Si(111):H with one H per top Si, etch step (*Si)3SiCl + HCl(g) → (*Si)2SiCl2 + *SiH (HCl breaking the Si-Si back bond), in-plane supercell area: 1.15 nm2 by transition-state theory on RPBE//r²SCAN+rVV10 (remark: r2SCAN+rVV10 missed its lab check on barriers; a higher saddle may lie on the way; a lower path may exist; other bonds change too) → base-10 logarithm of the forward rate per unoccupied site in s⁻¹, from the gas at 1 Torr, 25 °C -36.1, base-10 logarithm of the forward rate per unoccupied site in s⁻¹, from the gas at 1 Torr, 250 °C -19.3, base-10 logarithm of the forward rate per unoccupied site in s⁻¹, from the gas at 1 Torr, 600 °C -10.2
α-cristobalite SiO2(101) with 2.4 OSiMe3 and 2.4 OH per nm², reaction O-H* + HfCl4 → O-HfCl3* + HCl (first ligand exchange), 1.63 nm² simulation cell by transition-state theory on HSE06-D3(BJ)//r²SCAN+rVV10 (remark: r2SCAN+rVV10 missed its lab check on barriers; the products lie above the transition state) → log10 of the rate in s⁻¹ per unoccupied site for gas-phase reactant at 1 Torr crossing the barrier at 300 °C 3.8, log10 of the rate in s⁻¹ per unoccupied site for gas-phase reactant at 1 Torr crossing the barrier at 400 °C 3.3, common logarithm of the rate constant in s⁻¹ for the adsorbed reactant to cross the barrier at 100 °C 4.8, common logarithm of the rate constant in s⁻¹ for the adsorbed reactant to cross the barrier at 200 °C 6.4, common logarithm of the rate constant in s⁻¹ for the adsorbed reactant to cross the barrier at 300 °C 7.5, common logarithm of the rate constant in s⁻¹ for the adsorbed reactant to cross the barrier at 400 °C 8.3